First-principles data

| Formula | Space group | Case | Theory | Remark | Result | experiment |
|---|---|---|---|---|---|---|
| trigonal Hg6SSe2Te3 | #156 | - | Stillinger-Weber (force field) | - | isotropic shear modulus μ (Hill approximation) 16.26 GPa; VRH-averaged elastic modulus E 43.83 GPa; elastic stiffness c11 70.02 GPa; elastic stiffness c12 38.30 GPa; elastic stiffness c13 34.97 GPa; elastic stiffness c33 75.76 GPa | - |
| tetragonal SnCaAg2S4 | #121 | - | PET-MAD-S 1.6 (machine-learned potential) | - | isotropic shear modulus μ (Hill approximation) 6.74 GPa; VRH-averaged elastic modulus E 19.20 GPa; elastic stiffness c11 65.88 GPa; elastic stiffness c12 57.28 GPa; elastic stiffness c13 44.80 GPa; elastic stiffness c33 37.78 GPa | - |
| trigonal PtCsO6I | #149 | - | PBEsol | - | isotropic shear modulus μ (Hill approximation) 23.16 GPa; VRH-averaged elastic modulus E 60.97 GPa; elastic stiffness c11 148.8 GPa; elastic stiffness c12 76.95 GPa; elastic stiffness c13 19.40 GPa | - |
| cubic GaBa2SbO6 | #225 | - | r2SCAN | - | isotropic shear modulus μ (Hill approximation) 92.61 GPa; VRH-averaged elastic modulus E 233.0 GPa; elastic stiffness c11 240.0 GPa; elastic stiffness c12 120.9 GPa; elastic stiffness c44 124.5 GPa | - |
| tetragonal AlPd3 | #140 | - | EAM (force field) | doubtful | isotropic shear modulus μ (Hill approximation) 43.31 GPa; VRH-averaged elastic modulus E 118.7 GPa; elastic stiffness c11 188.7 GPa; elastic stiffness c12 135.0 GPa; elastic stiffness c44 59.72 GPa; Poisson's ratio (Hill) 0.371 | - |
| 2H-zinc selenide | - | at a pressure of 2 GPa | PBEsol | - | isotropic shear modulus μ (Hill approximation) 27.64 GPa; VRH-averaged elastic modulus E 73.71 GPa; elastic stiffness c11 112.7 GPa; elastic stiffness c12 59.51 GPa; elastic stiffness c13 46.19 GPa | ZnSe (F-43m) at ambient pressure: shear modulus = 29.1 GPa, Young's modulus = 70.3 GPa (polycrystal, CVD) |
| KMg2Cd2Bi3 | R-3m | - | PET-OMat-S (machine-learned potential) | - | isotropic shear modulus μ (Hill approximation) 10.34 GPa; VRH-averaged elastic modulus E 26.97 GPa; elastic stiffness c11 45.74 GPa; elastic stiffness c12 22.50 GPa; elastic stiffness c13 11.81 GPa; elastic stiffness c33 30.75 GPa | - |
| monoclinic Sn3Cd3Se2Te4 | #12 | - | PET-MAD-S 1.6 (machine-learned potential) | - | isotropic shear modulus μ (Hill approximation) 16.95 GPa; VRH-averaged elastic modulus E 44.65 GPa; Poisson's ratio (Hill) 0.317; polycrystalline P-wave velocity 3.099 km s⁻¹; v_t (polycrystal) 1.604 km s⁻¹; Debye temperature from elastic wave velocities 174.8 K | - |
| orthorhombic CuMgRbSe2 | #67 | - | PBEsol | - | isotropic shear modulus μ (Hill approximation) 9.90 GPa; VRH-averaged elastic modulus E 25.88 GPa; Poisson's ratio (Hill) 0.307; polycrystalline P-wave velocity 2.912 km s⁻¹; v_t (polycrystal) 1.536 km s⁻¹ | - |
| cubic SnMg4SiO8 | #216 | - | PET-OMAD-S (machine-learned potential) | - | isotropic shear modulus μ (Hill approximation) 75.81 GPa; VRH-averaged elastic modulus E 196.1 GPa; elastic stiffness c11 237.9 GPa; elastic stiffness c12 118.0 GPa; elastic stiffness c44 88.68 GPa; Poisson's ratio (Hill) 0.293 | - |
| Mg2SiGeO6 | C2/m | - | revPBE0 | - | isotropic shear modulus μ (Hill approximation) 91.32 GPa; VRH-averaged elastic modulus E 237.2 GPa; highest zone-center phonon frequency of the computed cell 793.2 cm-1; enthalpy of mixing ΔH_mix from the Cmcm end members MgSiO3 and MgGeO3 9.450 meV atom⁻¹; Poisson's ratio (Hill) 0.299; polycrystalline P-wave velocity 8.245 km s⁻¹ | - |
| hexagonal Al3Cu2NiZr3 | #189 | - | MACE-MPA-0 (machine-learned potential) | - | isotropic shear modulus μ (Hill approximation) 56.51 GPa; VRH-averaged elastic modulus E 146.5 GPa; elastic stiffness c11 178.7 GPa; elastic stiffness c12 75.26 GPa; elastic stiffness c13 100.2 GPa; elastic stiffness c33 173.1 GPa | - |
| YIn5Bi2O14 | C2/m | - | SevenNet-0 (machine-learned potential) | - | isotropic shear modulus μ (Hill approximation) 49.71 GPa; VRH-averaged elastic modulus E 134.1 GPa; highest zone-center phonon frequency of the computed cell 695.7 cm-1; Poisson's ratio (Hill) 0.349; polycrystalline P-wave velocity 5.425 km s⁻¹; v_t (polycrystal) 2.614 km s⁻¹ | - |
| tetragonal V2TiCN2 | #107 | - | PET-OMAD-S (machine-learned potential) | - | isotropic shear modulus μ (Hill approximation) 167.7 GPa; VRH-averaged elastic modulus E 417.5 GPa; elastic stiffness c11 529.0 GPa; elastic stiffness c12 224.7 GPa; elastic stiffness c13 121.9 GPa; elastic stiffness c33 475.3 GPa | - |
| Cd3Hg3Se2Te4 | C222 | - | PBEsol | - | isotropic shear modulus μ (Hill approximation) 13.90 GPa; VRH-averaged elastic modulus E 37.76 GPa; highest zone-center phonon frequency of the computed cell 172.2 cm-1; enthalpy of mixing ΔH_mix from the I-4m2 end members Hg3SeTe2 and Cd3SeTe2 4.016 meV atom⁻¹; Poisson's ratio (Hill) 0.358; polycrystalline P-wave velocity 3.023 km s⁻¹ | - |
| tetragonal CuIr2Hf | #123 | - | MACE-MPA-0 (machine-learned potential) | - | isotropic shear modulus μ (Hill approximation) 116.8 GPa; VRH-averaged elastic modulus E 303.1 GPa; elastic stiffness c11 387.3 GPa; elastic stiffness c12 168.1 GPa; elastic stiffness c13 205.7 GPa; elastic stiffness c33 316.0 GPa | - |
| tetragonal IrTi2Si2 | #127 | - | PET-OMat-S (machine-learned potential) | - | isotropic shear modulus μ (Hill approximation) 106.3 GPa; VRH-averaged elastic modulus E 265.8 GPa; elastic stiffness c11 354.7 GPa; elastic stiffness c12 156.1 GPa; elastic stiffness c13 99.01 GPa; elastic stiffness c33 231.9 GPa | - |
| LuSc3S4F4 | I4mm | - | PBE0+SOC | - | isotropic shear modulus μ (Hill approximation) 57.84 GPa; VRH-averaged elastic modulus E 150.3 GPa; highest zone-center phonon frequency of the computed cell 431.2 cm-1; enthalpy of mixing ΔH_mix from the P4/nmm end members ScSF and LuSF 11.91 meV atom⁻¹; Poisson's ratio (Hill) 0.300; polycrystalline P-wave velocity 6.336 km s⁻¹ | - |
| orthorhombic Ru3V5 | #65 | - | PET-OMat-S (machine-learned potential) | - | isotropic shear modulus μ (Hill approximation) 103.1 GPa; VRH-averaged elastic modulus E 268.9 GPa; Poisson's ratio (Hill) 0.304; polycrystalline P-wave velocity 6.525 km s⁻¹; v_t (polycrystal) 3.461 km s⁻¹; Debye temperature from elastic wave velocities 484.2 K | - |
| ZnIn3PTe4 | P1 | - | PET-OMat-S+D3(BJ) (machine-learned potential) | - | isotropic shear modulus μ (Hill approximation) 19.18 GPa; VRH-averaged elastic modulus E 48.51 GPa; Poisson's ratio (Hill) 0.265; polycrystalline P-wave velocity 3.262 km s⁻¹; v_t (polycrystal) 1.845 km s⁻¹; Debye temperature from elastic wave velocities 194.2 K | - |
| orthorhombic InGa3P2Bi2 | #38 | - | SevenNet-0 (machine-learned potential) | doubtful: it relaxed to a cell whose proportions differ from the given one's by over 8% | isotropic shear modulus μ (Hill approximation) 11.92 GPa; VRH-averaged elastic modulus E 32.48 GPa; Poisson's ratio (Hill) 0.362; polycrystalline P-wave velocity 3.056 km s⁻¹; v_t (polycrystal) 1.421 km s⁻¹; Debye temperature from elastic wave velocities 156.4 K | - |
| trigonal Nb3TaC2N2 | #156 | - | SevenNet-0 (machine-learned potential) | - | isotropic shear modulus μ (Hill approximation) 121.2 GPa; VRH-averaged elastic modulus E 316.3 GPa; elastic stiffness c11 407.3 GPa; elastic stiffness c12 151.0 GPa; elastic stiffness c13 183.1 GPa; elastic stiffness c33 648.6 GPa | - |
| Ge5SSe4 | C2/m | - | PET-MAD-S 1.6 (machine-learned potential) | - | isotropic shear modulus μ (Hill approximation) 36.27 GPa; VRH-averaged elastic modulus E 89.91 GPa; Poisson's ratio (Hill) 0.239; polycrystalline P-wave velocity 4.433 km s⁻¹; v_t (polycrystal) 2.595 km s⁻¹; Debye temperature from elastic wave velocities 306.1 K | - |
| orthorhombic InZn2Ti3 | #65 | - | MACE-MPA-0 (machine-learned potential) | - | isotropic shear modulus μ (Hill approximation) 53.27 GPa; VRH-averaged elastic modulus E 137.6 GPa; Poisson's ratio (Hill) 0.292; polycrystalline P-wave velocity 5.301 km s⁻¹; v_t (polycrystal) 2.874 km s⁻¹; Debye temperature from elastic wave velocities 373.5 K | - |